DFT results

When dissociative ionization of gas-phase SnOBr by electron impact to give SnBr⁺ + O + 2e⁻ is calculated with CCSD(T)//ωB97X-D3(BJ) (remark: not checked against measurements), the E_th (thermochemical, 0 K) is 10.42 eV.

We ran ωB97M-V//ωB97X-D3(BJ) on the gas-phase dissociative ionization e⁻ + MgF(NH2) → MgF⁺ + NH2 + 2 e⁻ (remark: not checked against measurements) and found that its E_th (thermochemical, 0 K) is 11.36 eV.

We ran PBE0-D3(BJ)//ωB97X-D3(BJ) on the gas-phase dissociative ionization e⁻ + RuCp2 → RuCp + Cp⁺ + 2 e⁻ (remark: not checked against measurements) and found that its E_th (thermochemical, 0 K) is 14.10 eV.

When the gas-phase dissociative ionization e⁻ + Pt(MeCp)Me2 → Pt(MeCp)Me⁺ + CH3 + 2 e⁻ is calculated with PBE0-D3(BJ)//ωB97X-D3(BJ) (remark: not checked against measurements), the E_th (thermochemical, 0 K) is 9.29 eV.

We ran ωB97M-V//ωB97X-D3(BJ) on the gas-phase dissociative electron attachment e⁻ + AlMe2Ph → AlMe2 + Ph⁻ (remark: not checked against measurements) and found that its E_th (thermochemical, 0 K) is 3.00 eV.

When the gas-phase dissociative electron attachment e⁻ + SiMe2(NCO) → SiMe2⁻ + NCO is calculated with CCSD(T)//ωB97X-D3(BJ) (remark: not checked against measurements), the E_th (thermochemical, 0 K) is 3.60 eV.

We ran B2GP-PLYP-D3(BJ)//ωB97X-D3(BJ) on the gas-phase dissociative electron attachment e⁻ + HfMeF → HfF + CH3⁻ (remark: not checked against measurements; the spin-orbit correction may lower a closed shell slightly too much) and found that its E_th (thermochemical, 0 K) is 2.95 eV.

When the gas-phase dissociative ionization e⁻ + SiH(OEt) → Si(OEt)⁺ + H + 2 e⁻ is calculated with ωB97M-V//ωB97X-D3(BJ) (remark: not checked against measurements), the E_th (thermochemical, 0 K) is 9.13 eV.

When the F-loss channel forming GeHCl2⁻ in DEA to gaseous GeHFCl2 is calculated with B2GP-PLYP-D3(BJ)//ωB97X-D3(BJ) (remark: not checked against measurements), the E_th (thermochemical, 0 K) is 2.30 eV.

When the gas-phase dissociative electron attachment e⁻ + MoH2Cl4 → MoHCl4⁻ + H is calculated with CCSD(T)//ωB97X-D3(BJ) (remark: not checked against measurements; some of this molecule's thresholds have a large triples correction; the neutral has a lower form), the E_th (thermochemical, 0 K) is -1.96 eV.

When NH2⁻ formation from gaseous SnH(NH2) by electron-induced ion-pair dissociation, leaving SnH⁺ is calculated with CCSD(T)//ωB97X-D3(BJ) (remark: not checked against measurements), the E_th (thermochemical, 0 K) is 9.78 eV.

We ran r2SCAN-D4//ωB97X-D3(BJ) on the gas-phase dissociative electron attachment e⁻ + Ni(acac) → Ni + acac⁻ (acac: acetylacetonato) (remark: not checked against measurements; an electronic state is unsure) and found that its E_th (thermochemical, 0 K) is 1.41 eV.